{"formula": "low-cristobalite SiO2(101) (single-silanol coverage: 4.9 nm⁻²)", "case": "band of the O-H stretch of OH bonded to Si (2 modes per cell) at the reacting site after the step Hf-O-H* + HfCl4 → Hf-O-HfCl3* + HCl (earlier: HfCl4 binds at O-H and loses Cl as HCl, then H2O replaces the grafted group's Cl with OH, releasing HCl (three times)), 1.6 nm² cell", "xc": "PBEsol", "remark": "such values missed their lab check in r2SCAN+rVV10; the product may have lower forms", "harmonic wavenumber (intensity-weighted mean) [cm-1]": 3636}
{"formula": "baddeleyite-type HfO2", "case": "defect pair of a silicon atom occupying a hafnium lattice site and a fluorine atom occupying an oxygen lattice site (Si(Hf)–F(O)), charge 0, spin 1/2, on the O site with 3 Hf at a mean 2.08 Å, about C1 symmetry", "xc": "r2SCAN on HSE06 geometries", "net spin on all the F atoms [electrons]": 0.05, "net spin on all the Hf atoms [electrons]": 0.05, "net spin on all the O atoms [electrons]": 0.31, "net spin on all the Si atoms [electrons]": 0.60}
{"formula": "amorphous In-Ga-Zn-O (In:Ga:Zn = 1:1:4)", "case": "Zn atom (neighbours O at 1.95, 1.96 and 2.00 Å; H at 1.58 Å; nearest metal Zn at 2.81 Å; 1.58 Å from the defect) at an O vacancy with one H 4.2 Å away (charge -1; as H on metal; the missing O was bonded to 4 Zn; the metals nearest to the vacant site are Zn at 1.5 Å, Zn at 1.7 Å, In at 2.1 Å, Zn at 2.7 Å and Zn at 3.3 Å)", "xc": "r2SCAN ΔSCF", "remark": "not checked against measurements; a learned potential made the glass; it may ionize in a larger cell; metals trap two of the electrons, and in HSE06 such forms are almost never as stable as charge +1; without the cell's charged background, about 0.2 eV higher per unit of positive charge", "core-level Zn 2p binding-energy shift (relative to its element's mean in the defect-free film) [eV]": -0.12}
{"formula": "N substituting for O near the a-Al2O3/a-InGaZnO4 interface", "case": "2.6 Å into the amorphous Al2O3 from interface 2, at a site bonded to 2 Al, Fermi level at the VBM of amorphous InGaZnO4, against N2 molecules and O2 molecules", "xc": "HISS", "remark": "one site in one model; not converged with the cell's size; its depth differs with its charge; not checked against measurements", "formation energy (charge +3) [eV]": 0.07, "formation energy (charge +2) [eV]": 1.09}
{"formula": "bare Cu(100) substrate", "case": "ordered monolayer of the alcohol C10H5F17O (R-OH → RO* + ½ H2, R = 1H,1H,2H,2H-perfluorodecyl), 2.63 molecules per nm², 1 per cell", "xc": "rev-vdW-DF2", "remark": "this kind of calculation missed its lab check; such changes were mostly too negative", "change in work function on coating [eV]": -0.26}
{"formula": "(Zn, Zr) co-doped layered hexagonal AlN with 8.33% Zn and 8.33% Zr on the cation sites, layers held flat", "case": "clamped to the wurtzite phase's (0001) plane at +2% biaxial strain, one quasi-random Al40Zn4Zr4N48 cell", "xc": "HSE06 on r2SCAN+rVV10 geometries", "remark": "this method missed its lab check", "theoretical band gap (counting any defect levels) [eV]": 3.0}
{"formula": "amorphous In-Ga-Zn-O (In:Ga:Zn = 1:3:6)", "case": "O atom (of a hydroxyl; neighbours Ga at 1.96 Å (which has 5 O), Zn at 2.00 Å (4 O); H at 0.976 Å; 0.98 Å from the defect) at interstitial H (charge +1; as a hydroxyl; nearest metals Ga at 2.4 Å, Zn at 2.6 Å, Zn at 2.6 Å, Ga at 2.8 Å and Zn at 3.1 Å)", "xc": "LAK ΔSCF on r2SCAN geometries", "remark": "a learned potential made the glass; without the cell's charged background, about 0.2 eV higher per unit of positive charge", "core-level O 1s binding-energy shift (relative to its element's mean in the defect-free film) [eV]": 1.39}
{"formula": "gas-phase ion-pair formation e⁻ + CuCp(OH) → Cu(OH)⁻ + Cp⁺ + e⁻", "xc": "CCSD(T)//ωB97X-D3(BJ)", "remark": "not checked against measurements", "thermochemical threshold energy at 0 K [eV]": 9.70}
{"formula": "perovskite BaZrO3 with 1 Ga substituting for Zr and 1 H interstitial per 8 formula units", "case": "lowest arrangement found, stress-free, space group P1, pseudocubic axes a ≤ b ≤ c, single domain at 0 K and fixed strain", "xc": "LDA", "remark": "the same calculation in r2SCAN+rVV10 missed its lab check; a very soft mode makes the permittivity uncertain along one axis", "lowest principal static permittivity": 40.3, "middle principal static permittivity": 40.6, "highest principal static permittivity": 50.1}
{"formula": "a-In-Zn-O (cation ratio In:Zn = 1:5)", "case": "O atom (bonded to 1 In and 3 Zn; 2.67 Å from the defect) at interstitial H (charge -1; as H on metal; nearest metals Zn at 1.6 Å, Zn at 1.8 Å, Zn at 2.2 Å, Zn at 3.3 Å and Zn at 3.3 Å)", "xc": "r2SCAN", "remark": "such values missed their lab check; a learned potential made the glass; usually not the lowest form at this charge; includes a lasting rearrangement of the glass", "quadrupole coupling C_Q of ¹⁷O [MHz]": -2.97, "field-gradient asymmetry η": 0.82}
{"formula": "hydrogenated amorphous silicon carbide (SiC:H) with 42% H (modelled as Si40C44H60)", "case": "reaction Si-C + H2S → Si-SH + H-C of one molecule with one Si-C bond, at one 1.9 Å bond picked for a low transition state, with the attacked Si bonded to 4 C, and the leaving C to 4 Si at angles of 86°, 121° and 122° to the bond", "xc": "r2SCAN+rVV10", "remark": "the glass is a bond-switching model", "theoretical gap of the cell at Γ (before the molecule comes) [eV]": 2.92, "theoretical gap of the cell at Γ (with the molecule beside it, before it reacts) [eV]": 2.85, "theoretical gap of the cell at Γ (at the transition state) [eV]": 2.86, "theoretical gap of the cell at Γ (in the product) [eV]": 2.78}
{"formula": "Cl transfer from adsorbed SiCl4 to the surface, leaving adsorbed SiCl3, on Si-terminated C54-TiSi2(111) already bearing 3.7 N(CH3)2 per square nanometer", "case": "1.36 nm² cell", "xc": "RPBE//rev-vdW-DF2", "remark": "the barrier may be too high, as the path starts above the reactants' lowest state; the reactant is unbound in this method, so this means little", "activation barrier from the adsorbed reactant [eV]": 2.13}
{"formula": "amorphous In-Ga-Zn-O (In:Ga:Zn = 2:1:2)", "case": "O atom (bonded to 2 In and 2 Ga; 3.70 Å from the defect) at an O vacancy holding one H (charge +1; as H on metal; the missing O was bonded to 2 In and 1 Ga; nearest metals In at 2.0 Å, Ga at 2.0 Å, In at 2.1 Å, Ga at 3.2 Å and Zn at 3.6 Å)", "xc": "r2SCAN", "remark": "not checked against measurements; a learned potential made the glass; includes a lasting rearrangement of the glass; without the cell's charged background, about 0.2 eV higher per unit of positive charge; with the core hole its sign may differ", "initial-state O 1s binding-energy shift (relative to its element's mean in the defect-free film) [eV]": -0.15, "initial-state O 1s binding-energy shift (relative to the same atom without the defect) [eV]": -0.13}
{"formula": "Si0.5Ge0.5(100) with OH bonded to each dimer's Si and H bonded to its Ge, alternating from side to side along the dimer row", "case": "band of the antisymmetric Si-C stretch of CH3 bonded to Si (mixed with the rock of CH3 bonded to Si; 2 modes per cell) at the reacting site after the step O-H* + SiMe3(NMe2) → O-SiMe3* + HNMe2, 1.2 nm² cell", "xc": "PBEsol", "remark": "one random arrangement of the alloy; the product may have lower forms", "harmonic wavenumber (intensity-weighted mean) [cm-1]": 680}
{"formula": "SiH2Cl2-adsorbed slab of hydroxylated tetragonal SrTiO3(001), SrO-ended, with 3.3/nm² OH bridging pairs of Sr and 3.3/nm² lattice OH", "case": "coverage 0.83 per nm², intact", "xc": "ωB97M-V//r2SCAN+rVV10", "remark": "not checked against measurements; partly dissociated, with a bond stretched by over 18%; the real surface's reconstruction is left out; the surface is metastable, as it has a lower form; at best metastable, as a reacted form is lower in r2SCAN+rVV10; a bond of the surface opens", "adsorption energy (negative if bound) [eV]": -2.65}
{"formula": "ferroelectric Pca2_1 Hf0.5Zr0.5O2(001) film sandwiched between W(110) electrodes under short-circuit conditions", "case": "8 cation planes thick, ordered alloy, bcc W strained to fit the film, abrupt single-domain model, polarization counted from cubic fluorite, with Nb in place of the metal of the electrode's first plane at its top interface, at the top electrode", "xc": "RPBE on r2SCAN+rVV10 geometries", "remark": "the same calculation in r2SCAN+rVV10 missed its lab check; includes any change in the interface's bonding", "change in the electron barrier on polarization switching (pointing away from the electrode minus toward it) [eV]": -0.06}